the THF⁺ + WF6 + 2 e⁻ channel of gas-phase electron-impact ionization of WF6(thf) (thf: tetrahydrofuran) was studied in r²SCAN-D4//ωB97X-D3(BJ) (remark: not checked against measurements), where its 0 K thermochemical limit for the reaction equals 9.16 eV. Within CCSD(T)//ωB97X-D3(BJ), the gas-phase dissociative ionization e⁻ + Ni(CO)(PMe3) → Ni(CO) + PMe3⁺ + 2 e⁻ (remark: not checked against measurements; some of this molecule's thresholds have a large triples correction) is found to have a 0 K thermochemical limit for the reaction of 9.89 eV. Within CCSD(T)//ωB97X-D3(BJ), the gas-phase dissociative ionization e⁻ + Sb(SMe)3 → Sb(SMe)2 + SMe⁺ (rearranged) + 2 e⁻ (remark: not checked against measurements) is found to have a 0 K thermochemical limit for the reaction of 10.32 eV. the gas-phase ion-pair formation e⁻ + As(NHMe)3 → As(NHMe)2⁻ + NHMe⁺ (rearranged) + e⁻ was studied in ωB97M-V//ωB97X-D3(BJ) (remark: not checked against measurements), where its 0 K thermochemical limit for the reaction equals 7.88 eV. dissociative electron attachment to Mg(OH)(acetylacetonate) in the gas phase, giving Mg(OH)⁻ + the neutral acetylacetonyl radical (acac: acetylacetonato) was studied in PBE0-D3(BJ)//ωB97X-D3(BJ) (remark: not checked against measurements), where its 0 K thermochemical limit for the reaction equals 3.90 eV. the gas-phase dissociative electron attachment e⁻ + TiEt4 → TiEt3⁻ (rearranged) + C2H5 was studied in r²SCAN-D4//ωB97X-D3(BJ) (remark: not checked against measurements; a ground state's spin is unsure), where its 0 K thermochemical limit for the reaction equals 2.21 eV. Within CCSD(T)//ωB97X-D3(BJ), the gas-phase dissociative ionization e⁻ + SiF2(OSiMe3) → SiF2 + OSiMe3⁺ (rearranged) + 2 e⁻ (remark: not checked against measurements) is found to have a 0 K thermochemical limit for the reaction of 9.77 eV. the gas-phase dissociative electron attachment e⁻ + P(NH2)(NHtBu)2 → P(NH2)(NHtBu) + NHtBu⁻ was studied in r²SCAN-D4//ωB97X-D3(BJ) (remark: not checked against measurements), where its 0 K thermochemical limit for the reaction equals 2.30 eV. Within r²SCAN-D4//ωB97X-D3(BJ), the gas-phase ion-pair formation e⁻ + Pt(CO)2(py) → Pt(CO)(py)⁻ + CO⁺ + e⁻ (py: pyridine) (remark: not checked against measurements) is found to have a 0 K thermochemical limit for the reaction of 13.77 eV. the gas-phase dissociative ionization e⁻ + WF5(SH) → WF5⁺ + SH + 2 e⁻ was studied in CCSD(T)//ωB97X-D3(BJ) (remark: not checked against measurements; some of this molecule's thresholds have a large triples correction), where its 0 K thermochemical limit for the reaction equals 11.43 eV. Within ωB97M-V//ωB97X-D3(BJ), the gas-phase dissociative electron attachment e⁻ + Hf(iPr)(NMe2)3 → Hf(iPr)(NMe2)2 + NMe2⁻ (remark: not checked against measurements) is found to have a 0 K thermochemical limit for the reaction of 3.86 eV. the gas-phase dissociative electron attachment e⁻ + PtF(acac) → Pt(acac) + F⁻ (acac: acetylacetonato) was studied in r²SCAN-D4//ωB97X-D3(BJ) (remark: not checked against measurements), where its 0 K thermochemical limit for the reaction equals 1.39 eV.